Computed values

1. Al2GaO6Sc [#44]: SevenNet-l3i5 (machine-learned potential) V/N 10 A^3/atom
2. InGaAl4As6 [P3m1]: DFT (PBEsol) V/N 24 A^3/atom
3. CdMgS4Sn2 [#65], under 4 GPa: DFT (r2SCAN) V/N 21 A^3/atom
4. AlN6Sc4Y [#12]: SevenNet-l3i5 (machine-learned potential) V/N 12 A^3/atom
5. ordered WSe0.5Te1.5 [#156], (0001) biaxial strain, ε = +3.6%: rVV10 V/N 27 A^3/atom
6. LaFe2Si2 [I4/mmm]: PET-OMat-S (machine-learned potential) V/N 16 A^3/atom
7. GeSiW [#8], +0.8% axial strain in the [001] direction: DFT (PBEsol) V/N 14 A^3/atom
8. Pd12ZnAl3 [P4/mmm]: PET-OMat-S (machine-learned potential) V/N 15 A^3/atom
9. ordered InSb0.5P0.5 [#115]: DFT (PBE) V/N 31 A^3/atom
10. Pb2HfNbO6 [P4/mmm], +1.5% biaxial strain in the (100) plane: DFT (PBE) V/N 14 A^3/atom
11. ordered Ge1.5Si1.5N4 [#174], (0001) biaxial strain, ε = -3%: DFT (PBE) V/N 11 A^3/atom
12. K3O12W4 [#229]: PET-OMAD-S (machine-learned potential) V/N 12 A^3/atom
13. Ti2W5 [#69], +2% axial strain in the [100] direction: PET-OMAD-S (machine-learned potential) V/N 16 A^3/atom
14. Sr2ZrRuO6 [P4/mmm]: AM05 (remark: not the ground state) V/N 13 A^3/atom
15. Cd2MgSe3 [I-4m2]: DFT (PBEsol) V/N 28 A^3/atom
16. ordered In0.5Al0.5Bi [#166]: DFT (LDA) V/N 27 A^3/atom